Relaxed structures from a DFT study of these cases:
- a 2-atom Pt cluster on β-Si3N4(10-10) with 4.5 NH2 and 4.5 NH per nm²
- a single Pt adatom on β-Si3N4(10-10) with 4.5 NH2 and 4.5 NH per nm²
- a 3-atom Pt cluster on β-Si3N4(10-10) with 4.5 NH2 and 4.5 NH per nm²
- a 4-atom Pt cluster on β-Si3N4(10-10) with 4.5 NH2 and 4.5 NH per nm²
- a 5-atom Pt cluster on β-Si3N4(10-10) with 4.5 NH2 and 4.5 NH per nm²
- a 6-atom Pt cluster on β-Si3N4(10-10) with 4.5 NH2 and 4.5 NH per nm²

They can include metastable forms and reference structures, such as a clean host or a free molecule. Learned potentials proposed many of the starting structures, and made any amorphous part.

A slab (H30N54Pt5Si36), relaxed in rev-vdW-DF2 with the first 48 atoms held:
125
Lattice="11.5584 0 0 -1.5723 11.451 0 0 0 27.6" pbc="T T F"
H 10.956 0.417 2
H 8.768 2.326 2
H 6.58 4.234 2
H 4.391 6.142 2
H 2.203 8.051 2
H 0.014 9.96 2
H 4.838 0.961 3.159
H 2.649 2.87 3.159
H 0.461 4.778 3.159
H 9.831 6.686 3.159
H 7.642 8.595 3.159
H 5.454 10.504 3.159
Si 10.872 0.317 3.477
Si 8.683 2.225 3.477
Si 6.495 4.134 3.477
Si 4.306 6.042 3.477
Si 2.118 7.951 3.477
Si -0.071 9.859 3.477
N 5.232 0.477 3.956
N 9.247 0.663 3.975
N 3.044 2.386 3.956
N 7.058 2.571 3.975
N 0.855 4.294 3.956
N 4.87 4.48 3.975
N 10.225 6.203 3.956
N 2.681 6.388 3.975
N 8.037 8.111 3.956
N 0.493 8.297 3.975
N 5.848 10.02 3.956
N 9.863 10.205 3.975
N 0.355 1.511 4.179
N 9.725 3.42 4.179
N 7.536 5.328 4.179
N 5.348 7.237 4.179
N 3.159 9.145 4.179
N 0.971 11.054 4.179
Si 1.998 1.186 4.629
Si -0.19 3.095 4.629
Si 9.18 5.004 4.629
Si 6.991 6.912 4.629
Si 4.803 8.82 4.629
Si 2.614 10.729 4.629
Si 6.138 1.516 4.997
Si 3.95 3.425 4.997
Si 1.761 5.333 4.997
Si -0.427 7.242 4.997
Si 8.943 9.15 4.997
Si 6.754 11.059 4.997
N 10.063 8.229 5.944
N 7.245 0.6 5.957
N 5.066 2.516 5.968
N 2.889 4.42 5.969
N 0.696 6.317 5.963
N 7.867 10.139 5.957
N 7.127 7.019 6.346
N 2.104 1.28 6.381
N -0.086 3.185 6.377
N 9.292 5.087 6.359
N 4.915 8.942 6.353
N 2.723 10.827 6.372
Si 3.246 0.375 7.343
Si 1.057 2.293 7.341
Si 10.426 4.204 7.339
Si 8.266 6.128 7.313
Si 6.074 8.039 7.284
Si 3.875 9.941 7.334
Si 7.388 0.743 7.689
Si 5.205 2.651 7.703
Si 3.018 4.569 7.704
Si 0.811 6.46 7.702
Si 10.194 8.368 7.675
Si 8.005 10.28 7.699
N 9.045 0.445 8.114
N 0.286 8.055 8.142
N 9.681 9.977 8.096
N 6.843 2.328 8.185
N 4.658 4.231 8.237
N 2.461 6.143 8.21
N 5.118 6.956 8.248
N 4.165 1.442 8.32
N 1.973 3.363 8.316
N -0.225 5.258 8.347
N 9.163 7.176 8.303
N 6.961 9.079 8.3
N 4.785 10.991 8.341
N 7.356 5.082 8.379
N 2.967 8.921 8.434
N 0.177 1.287 8.49
N 9.533 3.185 8.45
N 0.795 10.817 8.486
Si 5.74 5.459 8.798
Si 3.544 7.349 8.816
Si 10.072 1.594 8.867
Si 7.891 3.513 8.885
Si 1.315 9.209 8.902
Si -0.87 11.132 8.855
H 4.315 1.139 9.28
H 1.684 3.436 9.289
H -0.658 5.487 9.258
H 9.202 7 9.343
H 7.005 8.849 9.309
H 5.027 10.633 9.274
N 9.913 1.341 10.636
N 7.785 3.297 10.611
N 5.772 5.602 10.608
N 3.623 7.289 10.616
N 1.113 8.891 10.596
N -1.137 10.903 10.622
H 9.022 1.774 10.938
H 0.408 8.207 10.92
H -0.71 10.019 10.928
H 6.928 2.957 11.04
H 6.694 5.307 10.953
H 3.334 6.39 11.02
H 2.932 7.963 10.977
H 5.077 5.058 11.131
Pt 8.351 10.677 11.082
H 0.858 0.189 11.2
H 10.642 1.83 11.171
H 8.276 3.977 11.208
Pt 5.693 7.68 11.159
H 1.44 9.505 11.34
Pt 9.805 6.578 11.484
Pt 8.07 8.255 11.711
Pt 6.135 9.986 12.017

A slab (H30N54Pt5Si36), relaxed in PBEsol with the first 48 atoms held:
125
Lattice="11.5584 0 0 -1.5723 11.451 0 0 0 27.6" pbc="T T F"
H 10.956 0.417 2
H 8.768 2.326 2
H 6.58 4.234 2
H 4.391 6.142 2
H 2.203 8.051 2
H 0.014 9.96 2
H 4.838 0.961 3.159
H 2.649 2.87 3.159
H 0.461 4.778 3.159
H 9.831 6.686 3.159
H 7.642 8.595 3.159
H 5.454 10.504 3.159
Si 10.872 0.317 3.477
Si 8.683 2.225 3.477
Si 6.495 4.134 3.477
Si 4.306 6.042 3.477
Si 2.118 7.951 3.477
Si -0.071 9.859 3.477
N 5.232 0.477 3.956
N 9.247 0.663 3.975
N 3.044 2.386 3.956
N 7.058 2.571 3.975
N 0.855 4.294 3.956
N 4.87 4.48 3.975
N 10.225 6.203 3.956
N 2.681 6.388 3.975
N 8.037 8.111 3.956
N 0.493 8.297 3.975
N 5.848 10.02 3.956
N 9.863 10.205 3.975
N 0.355 1.511 4.179
N 9.725 3.42 4.179
N 7.536 5.328 4.179
N 5.348 7.237 4.179
N 3.159 9.145 4.179
N 0.971 11.054 4.179
Si 1.998 1.186 4.629
Si -0.19 3.095 4.629
Si 9.18 5.004 4.629
Si 6.991 6.912 4.629
Si 4.803 8.82 4.629
Si 2.614 10.729 4.629
Si 6.138 1.516 4.997
Si 3.95 3.425 4.997
Si 1.761 5.333 4.997
Si -0.427 7.242 4.997
Si 8.943 9.15 4.997
Si 6.754 11.059 4.997
N 7.254 0.597 5.947
N 5.074 2.511 5.919
N 0.681 6.324 5.949
N 2.87 4.405 5.951
N 10.06 8.239 5.963
N 7.872 10.149 5.959
N 2.148 1.332 6.369
N -0.08 3.191 6.367
N 9.272 5.076 6.373
N 7.097 6.975 6.378
N 4.936 8.896 6.37
N 2.757 10.829 6.354
Si 3.221 0.342 7.29
Si 1.039 2.269 7.329
Si 10.415 4.181 7.342
Si 8.228 6.074 7.35
Si 6.062 7.993 7.342
Si 3.87 9.902 7.309
Si 5.236 2.669 7.62
Si 7.408 0.742 7.668
Si 3.025 4.582 7.675
Si 0.803 6.459 7.682
Si 10.185 8.38 7.704
Si 8.011 10.293 7.698
N 4.692 4.249 8.025
N 6.847 2.324 8.102
N 2.474 6.17 8.081
N 9.018 0.417 8.188
N 0.261 8.026 8.201
N 9.635 9.957 8.197
N 4.251 1.365 8.281
N -0.189 5.22 8.314
N 9.134 7.162 8.326
N 6.943 9.089 8.332
N 0.754 10.747 8.306
N 4.751 11.004 8.323
N 0.132 1.235 8.354
N 9.515 3.168 8.436
N 2.005 3.324 8.384
N 2.97 8.883 8.374
N 7.345 5.071 8.505
N 5.178 6.975 8.477
H 4.936 0.713 8.733
Si 3.516 7.309 8.845
Si 10.093 1.59 8.914
Si 7.878 3.459 8.911
Si 5.675 5.37 8.884
Si 1.333 9.219 8.869
Si -0.834 11.142 8.904
H 1.429 3.76 9.145
H 9.393 6.794 9.243
H 7.288 8.662 9.193
H 5.119 10.55 9.163
H -0.07 5.023 9.353
Pt 3.134 2.166 9.812
N 10.13 1.358 10.62
N 7.629 3.072 10.566
N 5.268 5.058 10.607
N 3.366 7.204 10.604
N 1.357 9.079 10.6
N -0.801 10.921 10.605
H 5.4 4.058 10.831
H 6.833 2.498 10.864
H 2.505 7.753 10.895
H 1.544 0.008 11.041
Pt 3.159 5.195 11.019
H 0.403 9.147 10.98
H 1.851 9.891 11.017
H 9.871 11.222 11.033
H 9.238 1.588 11.067
H 10.878 1.909 11.067
H 4.169 7.614 11.095
H 8.05 3.584 11.338
H 5.826 5.581 11.293
Pt 0.734 4.901 11.455
Pt 4.059 1.241 11.906
Pt 2.295 3.022 11.949

A slab (H30N54Pt5Si36), relaxed in rev-vdW-DF2 with the first 48 atoms held:
125
Lattice="11.5584 0 0 -1.5723 11.451 0 0 0 27.6" pbc="T T F"
H 10.956 0.417 2
H 8.768 2.326 2
H 6.58 4.234 2
H 4.391 6.142 2
H 2.203 8.051 2
H 0.014 9.96 2
H 4.838 0.961 3.159
H 2.649 2.87 3.159
H 0.461 4.778 3.159
H 9.831 6.686 3.159
H 7.642 8.595 3.159
H 5.454 10.504 3.159
Si 10.872 0.317 3.477
Si 8.683 2.225 3.477
Si 6.495 4.134 3.477
Si 4.306 6.042 3.477
Si 2.118 7.951 3.477
Si -0.071 9.859 3.477
N 5.232 0.477 3.956
N 9.247 0.663 3.975
N 3.044 2.386 3.956
N 7.058 2.571 3.975
N 0.855 4.294 3.956
N 4.87 4.48 3.975
N 10.225 6.203 3.956
N 2.681 6.388 3.975
N 8.037 8.111 3.956
N 0.493 8.297 3.975
N 5.848 10.02 3.956
N 9.863 10.205 3.975
N 0.355 1.511 4.179
N 9.725 3.42 4.179
N 7.536 5.328 4.179
N 5.348 7.237 4.179
N 3.159 9.145 4.179
N 0.971 11.054 4.179
Si 1.998 1.186 4.629
Si -0.19 3.095 4.629
Si 9.18 5.004 4.629
Si 6.991 6.912 4.629
Si 4.803 8.82 4.629
Si 2.614 10.729 4.629
Si 6.138 1.516 4.997
Si 3.95 3.425 4.997
Si 1.761 5.333 4.997
Si -0.427 7.242 4.997
Si 8.943 9.15 4.997
Si 6.754 11.059 4.997
N 5.072 2.509 5.924
N 7.251 0.594 5.952
N 2.87 4.405 5.954
N 0.682 6.323 5.954
N 10.059 8.236 5.966
N 7.869 10.146 5.963
N 2.142 1.326 6.374
N -0.084 3.188 6.371
N 9.269 5.075 6.376
N 7.094 6.975 6.38
N 4.928 8.893 6.374
N 2.752 10.827 6.359
Si 3.22 0.342 7.3
Si 1.036 2.269 7.336
Si 10.412 4.18 7.348
Si 6.06 7.993 7.348
Si 3.869 9.903 7.32
Si 8.228 6.075 7.356
Si 5.24 2.678 7.627
Si 7.411 0.748 7.677
Si 3.029 4.588 7.679
Si 0.811 6.466 7.691
Si 10.19 8.384 7.71
Si 8.015 10.299 7.704
N 4.695 4.258 8.037
N 6.852 2.333 8.11
N 2.482 6.174 8.102
N 9.025 0.426 8.191
N 0.269 8.035 8.205
N 9.642 9.965 8.195
N 4.237 1.387 8.296
N -0.183 5.221 8.316
N 9.143 7.161 8.327
N 6.946 9.094 8.329
N 0.76 10.76 8.338
N 4.753 11.008 8.326
N 0.138 1.244 8.384
N 2.005 3.33 8.386
N 2.974 8.893 8.404
N 9.52 3.175 8.457
N 7.349 5.077 8.519
N 5.182 6.982 8.496
H 4.9 0.746 8.776
Si 10.095 1.595 8.938
Si 7.881 3.466 8.931
Si 5.681 5.376 8.903
Si 3.522 7.319 8.87
Si 1.334 9.225 8.897
Si -0.835 11.143 8.927
H 1.42 3.757 9.131
H 7.197 8.734 9.25
H 5.053 10.604 9.215
H 9.328 6.849 9.281
H -0.137 5.068 9.353
Pt 3.134 2.178 9.878
N 10.111 1.347 10.645
N 7.628 3.082 10.588
N 5.284 5.062 10.629
N 3.39 7.201 10.635
N 1.345 9.059 10.625
N -0.833 10.89 10.625
H 6.841 2.505 10.897
H 5.419 4.066 10.857
H 2.541 7.737 10.944
H 0.397 9.065 11.015
H 9.22 1.55 11.098
H 10.855 1.875 11.12
Pt 3.147 5.187 11.106
H 4.199 7.604 11.123
H 1.824 9.858 11.075
H 9.829 11.142 11.054
H -0.084 11.412 11.105
H 5.846 5.59 11.307
H 8.07 3.58 11.357
Pt 0.714 4.917 11.609
Pt 4.102 1.228 11.96
Pt 2.282 2.997 12.048

A slab (H30N54Pt6Si36), relaxed in r2SCAN+rVV10 with the first 48 atoms held:
126
Lattice="11.5584 0 0 -1.5723 11.451 0 0 0 27.6" pbc="T T F"
H 10.956 0.417 2
H 8.768 2.326 2
H 6.58 4.234 2
H 4.391 6.142 2
H 2.203 8.051 2
H 0.014 9.96 2
H 4.838 0.961 3.159
H 2.649 2.87 3.159
H 0.461 4.778 3.159
H 9.831 6.686 3.159
H 7.642 8.595 3.159
H 5.454 10.504 3.159
Si 10.872 0.317 3.477
Si 8.683 2.225 3.477
Si 6.495 4.134 3.477
Si 4.306 6.042 3.477
Si 2.118 7.951 3.477
Si -0.071 9.859 3.477
N 5.232 0.477 3.956
N 9.247 0.663 3.975
N 3.044 2.386 3.956
N 7.058 2.571 3.975
N 0.855 4.294 3.956
N 4.87 4.48 3.975
N 10.225 6.203 3.956
N 2.681 6.388 3.975
N 8.037 8.111 3.956
N 0.493 8.297 3.975
N 5.848 10.02 3.956
N 9.863 10.205 3.975
N 0.355 1.511 4.179
N 9.725 3.42 4.179
N 7.536 5.328 4.179
N 5.348 7.237 4.179
N 3.159 9.145 4.179
N 0.971 11.054 4.179
Si 1.998 1.186 4.629
Si -0.19 3.095 4.629
Si 9.18 5.004 4.629
Si 6.991 6.912 4.629
Si 4.803 8.82 4.629
Si 2.614 10.729 4.629
Si 6.138 1.516 4.997
Si 3.95 3.425 4.997
Si 1.761 5.333 4.997
Si -0.427 7.242 4.997
Si 8.943 9.15 4.997
Si 6.754 11.059 4.997
N 7.255 0.599 5.942
N 5.065 2.499 5.938
N 2.872 4.414 5.939
N 10.053 8.232 5.95
N 7.863 10.137 5.945
N 0.685 6.324 5.954
N 2.114 1.276 6.346
N -0.083 3.174 6.349
N 9.284 5.079 6.364
N 7.106 6.987 6.364
N 4.937 8.918 6.361
N 2.766 10.857 6.364
Si 3.203 0.325 7.291
Si 1.039 2.255 7.303
Si 10.417 4.158 7.306
Si 8.229 6.075 7.321
Si 6.038 7.976 7.313
Si 3.833 9.878 7.302
Si 7.405 0.761 7.658
Si 5.204 2.661 7.652
Si 2.974 4.532 7.668
Si 0.799 6.449 7.691
Si 10.179 8.361 7.683
Si 7.992 10.268 7.671
N 9.01 0.392 8.144
N 6.849 2.341 8.076
N 4.637 4.227 8.071
N 2.433 6.098 8.18
N 0.246 8.022 8.17
N 9.602 9.927 8.162
N 0.144 1.209 8.339
N 4.138 1.413 8.321
N 1.977 3.295 8.272
N -0.244 5.228 8.302
N 9.117 7.158 8.305
N 2.935 8.817 8.297
N 6.908 9.082 8.309
N 0.721 10.735 8.293
N 4.78 10.958 8.34
N 9.52 3.11 8.359
N 7.33 5.048 8.423
N 5.146 6.942 8.385
Si 7.908 3.472 8.836
Si 5.68 5.359 8.825
Si 3.502 7.282 8.848
Si 10.097 1.544 8.858
Si 1.333 9.204 8.863
H 5.406 10.356 8.884
Si -0.87 11.094 8.852
H 3.501 1.901 8.963
H 0.002 4.865 9.214
H 9.401 6.777 9.198
H 7.221 8.683 9.185
H 1.951 3.171 9.32
Pt 5.054 0.266 9.853
N 10.105 1.319 10.547
N -0.84 10.835 10.545
N 7.994 3.397 10.624
N 5.454 5.103 10.576
N 3.512 7.101 10.567
N 1.342 8.955 10.557
H 4.606 5.661 10.819
H 8.966 3.347 10.921
H 2.579 7.177 10.962
H 4.063 7.827 11.023
H 0.448 9.2 10.973
H 2.061 9.522 11.011
H 9.825 10.972 10.998
H -0.141 11.413 11.018
H 9.239 1.253 11.089
H 10.884 1.669 11.09
H 7.558 4.169 11.113
H 6.185 5.524 11.148
Pt 4.869 3.141 11.172
Pt 7.009 1.707 11.336
Pt 2.352 3.038 11.44
Pt 3.763 1.024 11.845
Pt 4.282 11.043 12.124

A slab (H30N54Pt6Si36), relaxed in r2SCAN+rVV10 with the first 48 atoms held:
126
Lattice="11.5584 0 0 -1.5723 11.451 0 0 0 27.6" pbc="T T F"
H 10.956 0.417 2
H 8.768 2.326 2
H 6.58 4.234 2
H 4.391 6.142 2
H 2.203 8.051 2
H 0.014 9.96 2
H 4.838 0.961 3.159
H 2.649 2.87 3.159
H 0.461 4.778 3.159
H 9.831 6.686 3.159
H 7.642 8.595 3.159
H 5.454 10.504 3.159
Si 10.872 0.317 3.477
Si 8.683 2.225 3.477
Si 6.495 4.134 3.477
Si 4.306 6.042 3.477
Si 2.118 7.951 3.477
Si -0.071 9.859 3.477
N 5.232 0.477 3.956
N 9.247 0.663 3.975
N 3.044 2.386 3.956
N 7.058 2.571 3.975
N 0.855 4.294 3.956
N 4.87 4.48 3.975
N 10.225 6.203 3.956
N 2.681 6.388 3.975
N 8.037 8.111 3.956
N 0.493 8.297 3.975
N 5.848 10.02 3.956
N 9.863 10.205 3.975
N 0.355 1.511 4.179
N 9.725 3.42 4.179
N 7.536 5.328 4.179
N 5.348 7.237 4.179
N 3.159 9.145 4.179
N 0.971 11.054 4.179
Si 1.998 1.186 4.629
Si -0.19 3.095 4.629
Si 9.18 5.004 4.629
Si 6.991 6.912 4.629
Si 4.803 8.82 4.629
Si 2.614 10.729 4.629
Si 6.138 1.516 4.997
Si 3.95 3.425 4.997
Si 1.761 5.333 4.997
Si -0.427 7.242 4.997
Si 8.943 9.15 4.997
Si 6.754 11.059 4.997
N 7.24 0.592 5.94
N 0.69 6.315 5.937
N 10.058 8.226 5.936
N 7.87 10.135 5.925
N 5.07 2.508 5.954
N 2.877 4.409 5.95
N 4.922 8.944 6.348
N 2.08 1.27 6.371
N -0.098 3.161 6.37
N 9.298 5.104 6.358
N 7.145 7.06 6.364
N 2.709 10.833 6.361
Si 3.231 0.383 7.32
Si 1.028 2.26 7.342
Si 10.42 4.182 7.322
Si 8.226 6.089 7.303
Si 6.024 7.998 7.288
Si 3.857 9.93 7.3
Si 10.23 8.405 7.647
Si 8.029 10.328 7.632
Si 7.39 0.764 7.658
Si 5.203 2.659 7.687
Si 3.004 4.545 7.68
Si 0.82 6.453 7.66
N 9.053 0.46 8.015
N 9.674 9.991 8.022
N 0.316 8.067 8.064
N 6.842 2.323 8.181
N 4.638 4.226 8.172
N 2.444 6.121 8.155
N 4.171 1.433 8.286
N 1.953 3.34 8.293
N 7.315 5.05 8.312
N -0.257 5.289 8.28
N 5.109 6.963 8.301
N 9.158 7.184 8.342
N 6.937 9.11 8.299
N 4.813 10.968 8.281
N 9.533 3.162 8.406
N 2.969 8.887 8.356
N 0.773 10.82 8.434
N 0.163 1.249 8.505
Si 3.507 7.304 8.827
Si 1.34 9.235 8.804
Si 10.055 1.573 8.86
Si 7.901 3.52 8.869
Si 5.711 5.423 8.851
H 6.296 9.639 8.901
Si -0.878 11.088 8.887
H 9.708 6.643 9.018
H 3.948 1.459 9.27
H 1.687 3.412 9.265
H -0.355 5.279 9.318
H 4.599 11.014 9.27
Pt 7.886 8.032 9.842
N 3.359 7.186 10.539
N 9.75 1.315 10.585
N 7.92 3.401 10.59
N 5.674 5.201 10.55
N 1.277 9.114 10.569
N -1.062 10.636 10.584
H 9.429 10.623 10.848
H 8.977 1.958 10.861
H 1.959 8.412 10.894
H 7.008 3.576 10.999
H 8.545 4.107 10.986
H 4.762 5.137 10.977
H 2.863 6.413 10.959
Pt -0.65 8.534 11.048
H 1.507 9.996 11.022
H 6.23 5.899 11.05
H 4.15 7.487 11.107
Pt 7.54 10.825 11.082
H 10.539 1.553 11.183
H -0.603 11.231 11.271
Pt -0.455 6.101 11.529
Pt 8.916 7.233 11.928
Pt 6.801 8.624 12.01

A slab (H30N54Pt6Si36), relaxed in r2SCAN+rVV10 with the first 48 atoms held:
126
Lattice="11.5584 0 0 -1.5723 11.451 0 0 0 27.6" pbc="T T F"
H 10.956 0.417 2
H 8.768 2.326 2
H 6.58 4.234 2
H 4.391 6.142 2
H 2.203 8.051 2
H 0.014 9.96 2
H 4.838 0.961 3.159
H 2.649 2.87 3.159
H 0.461 4.778 3.159
H 9.831 6.686 3.159
H 7.642 8.595 3.159
H 5.454 10.504 3.159
Si 10.872 0.317 3.477
Si 8.683 2.225 3.477
Si 6.495 4.134 3.477
Si 4.306 6.042 3.477
Si 2.118 7.951 3.477
Si -0.071 9.859 3.477
N 5.232 0.477 3.956
N 9.247 0.663 3.975
N 3.044 2.386 3.956
N 7.058 2.571 3.975
N 0.855 4.294 3.956
N 4.87 4.48 3.975
N 10.225 6.203 3.956
N 2.681 6.388 3.975
N 8.037 8.111 3.956
N 0.493 8.297 3.975
N 5.848 10.02 3.956
N 9.863 10.205 3.975
N 0.355 1.511 4.179
N 9.725 3.42 4.179
N 7.536 5.328 4.179
N 5.348 7.237 4.179
N 3.159 9.145 4.179
N 0.971 11.054 4.179
Si 1.998 1.186 4.629
Si -0.19 3.095 4.629
Si 9.18 5.004 4.629
Si 6.991 6.912 4.629
Si 4.803 8.82 4.629
Si 2.614 10.729 4.629
Si 6.138 1.516 4.997
Si 3.95 3.425 4.997
Si 1.761 5.333 4.997
Si -0.427 7.242 4.997
Si 8.943 9.15 4.997
Si 6.754 11.059 4.997
N 5.064 2.504 5.941
N 10.062 8.229 5.949
N 7.869 10.13 5.949
N 7.255 0.595 5.957
N 2.871 4.417 5.952
N 0.693 6.334 5.951
N 2.107 1.283 6.347
N 2.722 10.826 6.347
N -0.07 3.192 6.359
N 9.304 5.111 6.362
N 7.11 7.022 6.355
N 4.914 8.912 6.35
Si 3.241 0.377 7.299
Si 1.058 2.273 7.305
Si 10.436 4.201 7.306
Si 8.232 6.108 7.304
Si 6.046 8.01 7.311
Si 3.863 9.926 7.293
Si 7.367 0.718 7.698
Si 5.176 2.616 7.67
Si 2.992 4.531 7.681
Si 0.816 6.46 7.679
Si 10.186 8.365 7.673
Si 7.977 10.254 7.679
N 9.03 0.395 8.141
N 6.832 2.325 8.127
N 4.631 4.199 8.133
N 9.619 9.931 8.149
N 2.449 6.115 8.18
N 0.266 8.037 8.17
N 4.141 1.426 8.278
N 1.948 3.332 8.325
N -0.207 5.241 8.312
N 9.159 7.151 8.278
N 2.926 8.851 8.288
N 6.941 9.059 8.315
N 0.728 10.788 8.326
N 4.763 10.966 8.291
N 0.147 1.236 8.361
N 9.525 3.158 8.368
N 7.321 5.077 8.371
N 5.14 6.947 8.355
Si 10.073 1.582 8.791
Si 7.887 3.498 8.778
Si 5.674 5.374 8.818
Si 3.521 7.328 8.79
Si 1.336 9.252 8.778
Si -0.889 11.112 8.822
H 0.195 4.759 9.106
H 2.284 2.901 9.188
H 6.536 9.218 9.239
H 4.057 1.319 9.307
H 9.03 7.09 9.276
H 4.588 10.906 9.299
N 5.443 5.132 10.52
N -1.042 10.899 10.532
N 9.968 1.526 10.57
N 7.856 3.385 10.553
N 3.543 7.26 10.569
N 1.295 9.278 10.553
H 4.112 6.432 10.803
H 0.388 9.67 10.825
H 10.483 0.729 10.935
H 6.981 3.741 10.927
H 4.971 4.298 10.858
H 10.401 2.344 10.996
H 8.601 3.929 10.984
H 9.809 10.315 10.952
H 2.662 7.118 11.05
H 1.405 8.409 11.057
Pt 7.931 1.364 11.172
H 5.966 5.608 11.242
Pt 4.609 8.947 11.242
Pt 2.734 10.689 11.166
H -0.489 11.432 11.2
Pt 3.39 1.591 11.512
Pt 5.714 0.952 12.179
Pt 5.981 10.664 12.332

A slab (H30N54Pt6Si36), relaxed in r2SCAN+rVV10 with the first 48 atoms held:
126
Lattice="11.5584 0 0 -1.5723 11.451 0 0 0 27.6" pbc="T T F"
H 10.956 0.417 2
H 8.768 2.326 2
H 6.58 4.234 2
H 4.391 6.142 2
H 2.203 8.051 2
H 0.014 9.96 2
H 4.838 0.961 3.159
H 2.649 2.87 3.159
H 0.461 4.778 3.159
H 9.831 6.686 3.159
H 7.642 8.595 3.159
H 5.454 10.504 3.159
Si 10.872 0.317 3.477
Si 8.683 2.225 3.477
Si 6.495 4.134 3.477
Si 4.306 6.042 3.477
Si 2.118 7.951 3.477
Si -0.071 9.859 3.477
N 5.232 0.477 3.956
N 9.247 0.663 3.975
N 3.044 2.386 3.956
N 7.058 2.571 3.975
N 0.855 4.294 3.956
N 4.87 4.48 3.975
N 10.225 6.203 3.956
N 2.681 6.388 3.975
N 8.037 8.111 3.956
N 0.493 8.297 3.975
N 5.848 10.02 3.956
N 9.863 10.205 3.975
N 0.355 1.511 4.179
N 9.725 3.42 4.179
N 7.536 5.328 4.179
N 5.348 7.237 4.179
N 3.159 9.145 4.179
N 0.971 11.054 4.179
Si 1.998 1.186 4.629
Si -0.19 3.095 4.629
Si 9.18 5.004 4.629
Si 6.991 6.912 4.629
Si 4.803 8.82 4.629
Si 2.614 10.729 4.629
Si 6.138 1.516 4.997
Si 3.95 3.425 4.997
Si 1.761 5.333 4.997
Si -0.427 7.242 4.997
Si 8.943 9.15 4.997
Si 6.754 11.059 4.997
N 2.872 4.409 5.947
N 0.677 6.313 5.938
N 10.065 8.229 5.941
N 7.867 10.131 5.937
N 7.246 0.598 5.952
N 5.071 2.516 5.957
N 7.096 6.997 6.348
N 4.92 8.918 6.337
N 2.102 1.273 6.365
N -0.069 3.189 6.373
N 9.318 5.114 6.37
N 2.723 10.826 6.358
Si 3.232 0.365 7.314
Si 1.028 2.242 7.33
Si 10.394 4.152 7.323
Si 8.188 6.048 7.287
Si 6.017 7.985 7.295
Si 3.852 9.892 7.292
Si 0.823 6.476 7.649
Si 7.364 0.712 7.687
Si 5.197 2.64 7.696
Si 2.997 4.526 7.674
Si 10.203 8.384 7.66
Si 7.964 10.244 7.665
N 9.003 0.366 8.122
N 2.415 6.091 8.125
N 0.304 8.068 8.079
N 9.617 9.931 8.114
N 6.825 2.283 8.204
N 4.618 4.204 8.189
N 4.131 1.435 8.309
N 1.914 3.342 8.318
N 7.282 5.015 8.309
N 5.075 6.933 8.287
N 9.107 7.149 8.306
N 2.941 8.824 8.288
N 6.951 9.02 8.27
N 4.742 10.952 8.307
N 0.138 1.216 8.427
N 9.508 3.104 8.354
N -0.246 5.256 8.364
N 0.745 10.795 8.394
Si 5.692 5.424 8.848
Si 3.476 7.268 8.81
Si 1.354 9.239 8.833
Si 10.031 1.535 8.86
Si 7.886 3.493 8.878
H 0.36 4.663 8.936
H 8.416 7.623 8.908
Si -0.896 11.076 8.851
H 4.462 1.008 9.165
H 2.246 2.928 9.18
H 5.02 10.562 9.202
H 6.871 8.934 9.307
Pt 10.15 6.305 9.92
N 9.733 1.304 10.528
N 3.327 7.037 10.495
N 7.759 3.543 10.592
N 5.665 5.351 10.605
N 1.575 9.397 10.584
N -1.07 10.702 10.583
H 9.454 0.356 10.806
H 9.493 10.488 10.815
H 6.242 4.565 10.938
H 2.493 6.656 10.928
H 1.756 10.356 10.863
H 8.071 2.69 11.04
H 8.299 4.328 10.967
H 4.733 5.311 11.006
Pt 6.549 7.191 11.038
H 2.304 8.796 10.959
H 4.045 7.362 11.147
Pt -0.366 8.773 11.207
H -0.754 11.409 11.241
H 10.256 1.775 11.253
Pt 7.379 9.51 11.594
Pt 9.029 7.664 11.694
Pt -0.327 6.427 12.165
